DFT results

2H-Si0.5Ge0.5 by HSE06@PBE -> theoretical smallest direct gap 1.042 eV
double perovskite AgCs2F6In in Fm-3m by PBEsol -> theoretical smallest direct gap 1.908 eV
B1 ClRb, (001) in-plane biaxial strain of +3%, no out-of-plane cell relaxation by revPBE -> theoretical smallest direct gap 5.160 eV; vs experiment: unstrained ClRb (Fm-3m): band gap = 8.3 eV
BiCl3, sheet by HSE06 -> theoretical smallest direct gap 4.303 eV
PbPdF4 in I4/mcm by r2SCAN0 -> theoretical smallest direct gap 4.318 eV
Hf2O8SnZr in Pmm2 by PBEsol+U -> theoretical smallest direct gap 2.256 eV
AsMgO6V in Cm, +1.5% axial strain in the [001] direction by PBE0 -> theoretical smallest direct gap 4.636 eV
liberite (BeLi2O4Si) by PBE+D3(BJ) -> theoretical smallest direct gap 6.366 eV